Q: What does HSE12s give for Fe$_2$Co$_3$PtNi$_2$ (space group Pmm2) (remark: doubtful: the cell isn't fully relaxed)?
A: The near-Fermi-level density of states (DOS, window half-width ≈ 0.2 eV) is 0.237 states/eV per atom, the spin polarization near E$_F$ is -21.77 % and the maximum spin magnetic moment on a single atom is 3.602 μB.

Q: What does hybrid DFT (HSE06) give for TaNi$_2$Al$_5$ (space group I4/mmm) (at 6 GPa)?
A: The bulk elastic modulus is 175 GPa.

Q: What does hybrid DFT (HSE06) give for Na$_4$SnP$_2$ (space group R$\bar{3}$m)?
A: The calculated energy band gap is 0.00 eV.

Task: estimate the hybrid DFT (HSE06) result for PtNiSi (space group P4/nmm) (remark: doubtful: it includes the strain energy of another functional's geometry).
Answer: heat of formation -0.78 eV/atom

Q: What does DFT (PBEsol) give for InGa6Sb4As3 (space group R3m)?
A: The atomic volume is 26.8 Å³ per atom.

Task: estimate the r²SCANh result for In$_7$Te$_{10}$ (space group R32) (+0.75% biaxial strain in the (0001) plane).
Answer: calculated lowest direct bandgap 1.875 eV

Q: What does RPA@r²SCAN give for MnAl$_2$Pb (space group P6$_3$/mmc) (remark: doubtful: it includes the strain energy of another functional's geometry)?
A: The heat of formation is 0.24 eV/atom.

Task: estimate the r²SCANh result for Al$_7$PSb$_6$ (space group I$\bar{4}$m2) (+0.5% uniaxial strain along [100]).
Answer: calculated energy band gap 1.60 eV

Task: estimate the N12-SX result for Na$_2$InGaSe$_4$ (space group I$\bar{4}$).
Answer: atomic volume 28.6 Å³ per atom

Q: What does HSE06+BSE give for Li$_4$CdN$_2$ (space group C2/m) (+1.2% biaxial strain in the (0001) plane)?
A: The binding energy of the lowest zero-momentum exciton is 0.277 eV.

Task: estimate the SevenNet-0 (machine-learned potential) result for SmIrAl$_6$ (space group P4/mmm) (remark: not the ground state).
Answer: elastic constant C$_{44}$ 23.33 GPa, Voigt-Reuss-Hill Poisson ratio ν$_{VRH}$ 0.382, aggregate compressional wave velocity V$_P$ 4.798 km/s, isotropic aggregate V$_S$ 2.094 km/s and elastic-constant Debye temperature T$_D$ 263.2 K

Q: What does hybrid DFT (HSE06) give for Mn$_3$Cu$_3$Se$_8$ (space group R$\bar{3}$m) (spins 120° order)?
A: The calculated energy band gap is 0.00 eV.

Q: What does DFT (r2SCAN) give for ScMn$_6$Al$_2$Ge$_4$ (space group P$\bar{6}$m2) (spins alternating (10-11) planes)?
A: The total magnetic moment per atom is 0.00 μB/atom.

Q: What does DFT (r2SCAN) give for Hf$_4$CuAg$_3$Ge$_8$ (space group I$\bar{4}$2m)?
A: The a is 5.401 Å, the lattice parameter c is 18.95 Å, the density ρ is 10.11 g/cc and the avg. NN distance r$_{NN}$ is 2.699 Å.

Task: estimate the DFT (LDA) result for Co$_3$Pt$_2$ (space group P$\bar{3}$m1) (on the lattice of Co3Ni2).
Answer: calculated energy band gap 0.00 eV

Task: estimate the MACE-MPA-0 (machine-learned potential) result for AgCu$_3$Al$_8$ (space group C222).
Answer: heat of formation -0.09 eV/atom